DFT results

Calculations on outward diffusion of F at the Cu(111) surface (the most weakly bound atom of an adsorbed layer of 5.9 F atoms/nm² (3 per cell), with the others left on the surface, from its most stable site up to 2.15 Å deep to that on the surface) with rev-vdW-DF2 (remark: not checked against measurements; a host atom moved far off its site; metastable, as a structure with another adatom moved lies lower; a lower route may have been missed; rough, as the saddle is mainly a motion of other atoms; the saddle leads to a state with another adatom moved) yield a ZPE correction to Ea of -0.01 eV and a rate prefactor ν at 300 °C of 3.5e+12 s⁻¹.